amorphous InZnO_x (In/Zn = 1/2), Zn atom (neighbours O at 1.92, 1.92 and 1.94 Å; nearest metal Zn at 2.86 Å; 2.52 Å from the defect) at an O vacancy (charge +2; the missing O was bonded to 1 In and 3 Zn; nearest metals Zn at 2.0 Å, Zn at 2.1 Å, Zn at 2.5 Å, In at 2.8 Å and In at 2.9 Å) by r²SCAN ΔSCF (remark: not checked against measurements; a learned potential made the glass; includes a lasting rearrangement of the glass; without the cell's charged background, about 0.2 eV higher per unit of positive charge) => Zn 2p core-level shift (CLS) from the mean Zn binding energy in the pristine film 0.82 eV
pristine Pt(111), surface Pt atom (bonded to 9 Pt, and to Cl of the adsorbate; level with the adsorbate-free surface's top heavy atom; one of 4 alike) beside the adsorbed product of the step AlCl3 → AlCl2* + Cl*, adsorbed at a surface density of 0.94 × 10¹⁴ per cm² by r²SCAN+rVV10 (remark: the program warned about the relaxation's electronic state; the product may have lower forms) => shortest Pt–Pt bond 2.68 Å, longest Pt–Pt bond length 3.01 Å, Pt–Cl bond length to the adsorbate 2.48 Å
pristine monoclinic ZrO2(001), Si atom (in C3H9Si; bonded to 3 C, and to O of the surface) of reacted SiMe3Cl (split into C3H9Si (on O) and Cl (on Zr)), adsorbed at a surface density of 0.93 × 10¹⁴ per cm² by r²SCAN ΔSCF on r²SCAN+rVV10 geometries (remark: its lab check passed, but had no case like this; the surface is metastable, as it has a lower form; other products may be lower) => BE(Si 2p3/2) relative to E_vac of the surface prior to adsorption (single-line experimental calibration) 106.03 eV
N-modified Mo(100) (7.6 N nm⁻² added to the bare surface), recoil ejection of Mo from the surface, outward kick perpendicular to the surface on the Mo atom (9 Mo-Mo plus 4 Mo-N surface bonds, 0.35 Å below the top atom), 0.79 nm² supercell at 0 K, one trajectory after 7.991 eV recoil by r²SCAN molecular dynamics => increase in potential energy at t = 155.66 fs 6.28 eV, increase in potential energy at t = 197.76 fs 6.50 eV
amorphous Ga-Zn oxide (Ga:Zn = 2:1), O atom (bonded to 1 Ga and 2 Zn; 3.39 Å from the defect) at an O vacancy (charge +2; the missing O was bonded to 2 Ga and 1 Zn; nearest metals Ga at 1.9 Å, Ga at 2.0 Å, Zn at 2.0 Å, Zn at 3.2 Å and Ga at 3.3 Å) by r²SCAN (remark: not checked against measurements; a learned potential made the glass; includes a lasting rearrangement of the glass; without the cell's charged background, about 0.2 eV higher per unit of positive charge; with the core hole its sign may differ) => ΔE_B(O 1s, initial state) with respect to the pristine-film O average -0.77 eV, O 1s BE shift (initial state only, same atom, defective minus pristine) -0.26 eV
a-In2O3, O atom (bonded to 4 In at 2.11 to 2.25 Å), non-defective cell, melt-quench realization 6 by r²SCAN (remark: such values missed their lab check; a learned potential made the glass) => ¹⁷O C_Q 2.15 MHz, electric field gradient asymmetry parameter 0.17
one-layer CuLaP2S6 sheet adopting the CuInP2S6 structure, uniform polarization reversal at fixed lattice, starting with the dipole pointing down, s is the path length over all atoms by r²SCAN+rVV10 (remark: not checked against measurements) => relative energy at s = 0.28 Å 28.3 meV per 10-atom cell, relative energy at s = 0.56 Å 92.4 meV per 10-atom cell, relative energy at s = 0.84 Å 166.3 meV per 10-atom cell, relative energy at s = 1.14 Å 216.4 meV per 10-atom cell, relative energy at s = 1.43 Å 229.1 meV per 10-atom cell, relative energy at s = 1.7 Å 228.5 meV per 10-atom cell
zincite (ZnO), Mg replacing Zn paired with Sn replacing Zn, charge +1, spin 1/2, about Cs symmetry, nucleus: O with 1 Mg at 1.96 Å and 3 Zn at 1.97 to 2.02 Å, 3.18 Å from the atom with the most spin by r²SCAN on HSE06 geometries (remark: probably depends on the cell's size) => ¹⁷O quadrupolar coupling constant C_Q 2.06 MHz, site spin magnetisation (Voronoi-cell integration) 0.012 electrons
2H-MoS2 (P63/mmc) with Re on 4.17% of the Mo sites (7.7×10²⁰ cm⁻³), bulk layered crystal, periodic array of neutral dopants, at the undoped r2SCAN+rVV10 lattice, no spin-orbit coupling by LAK on r²SCAN+rVV10 geometries (remark: the same calculation in HSE06 missed its lab check) => theoretical band-gap change ΔE_g for jellium electron doping of the pure host to the same carrier concentration -0.002 eV
ordered Hf0.5Zr0.5O2 [P-1], Pt replacing Hf, alloy with an ordered atomic arrangement by r²SCAN with HSE06 band edges (remark: spin-orbit coupling matters here, and is left out; less sure for a partly filled d or f shell; the carriers may be the host's own; a charge may not be stable; the host's gap may be too narrow) => (2+/+) defect level above the top of the valence band 0.33 eV, (2+/+) defect level below the bottom of the conduction band 5.05 eV
the reaction Si3H8* → SiH3SiHSiH3* + H* on Ru/Si-terminated CsCl-type RuSi(110) precovered with 2.1 tmm per nm², 0.97 nm² cell, tmm: trimethylenemethane by rev-vdW-DF2 (remark: this method missed its lab check on clean surfaces' barriers; the surface itself rearranges; a bond is so stretched that an adsorbate may be little more than its pieces; the layer rearranges into a higher form than its reference, and a lower one may exist; the barrier may be far too high, as the path may not begin at the reactant's lowest pose) => reverse activation barrier from the separately adsorbed products 0.80 eV
interstitial Si near the interface of SiO2 on Si3N4, 2.3 Å into the amorphous Si3N4 from interface 1, bonded to 2 N at charge +2, bonded to 1 N + 3 Si at charge -2 by HISS (remark: one site in one model; includes a wider rearrangement of the stack; the same calculation in HSE06 missed its lab check) => 0/-1 CTL referenced to the VBM of amorphous Si3N4 3.45 eV
monoclinic HfO2(001) bearing 7.6 bridging OH per nm² (hydroxylated), reaction O-H* + O-Zr(NMe2)3* → (O)2Zr(NMe2)2* + HNMe2 (later ligand exchange; following O-H* + Zr(NMe2)4 → O-Zr(NMe2)3* + HNMe2; the grafted Zr is bonded to two O and one OH of the surface), simulation cell of area 1.06 nm² by HSE06-D3(BJ)//r²SCAN+rVV10 (remark: not checked against measurements) => E(separated products) − E(initial state) 0.45 eV, reaction energy with the products still adsorbed -0.76 eV, desorption energy of the gas-phase product 1.21 eV
unsupported ultrathin film of rutile-phase SnO2 (P42/mnm) consisting of 6 cation planes parallel to (100), p(2×1), 1 × (3 O → 2 N) per face per 30 Å² cell by r²SCAN+rVV10 (remark: not checked against measurements) => eff. coordination no., cation layer 1 from the surface, avg. of both faces 3.9, eff. coordination no., cation layer 2 from the surface, avg. of both faces 5.6, eff. coordination no., cation layer 3 from the surface, avg. of both faces 6.0
monoclinic Al7BN8 [Cm], Pt replacing B, alloy with an ordered atomic arrangement by HSE => E_ZPL (electron capture, initial charge 0) 2.83 eV, E_rel (e⁻ capture at q = 0) 0.69 eV, average phonon energy ⟨ħω⟩ for electron trapping at a defect of charge 0 79 meV, lower-bound Huang-Rhys factor for capture of an electron by the defect with charge 0 8.6, classical barrier for nonradiative electron capture in the 0 charge state 1.67 eV, peak emission energy E_em for electron capture at charge 0 (if radiative) 2.14 eV
AlH(CH3)(ads) → AlH(ads) + CH3(ads) on Ni2Al3(10-11) with Al termination by harmonic transition-state theory on optB88-vdW//rev-vdW-DF2 (remark: the same calculation in rev-vdW-DF2 missed its lab check on barriers) => log10 of the rate constant of the forward reaction in s⁻¹ at 200 °C 6.3, log10 of the rate constant of the forward reaction in s⁻¹ at 300 °C 7.3, log10 of the rate constant of the forward reaction in s⁻¹ at 400 °C 8.0, log10 of the site-normalized backward rate constant in s⁻¹ at unit coverages, 300 °C 6.0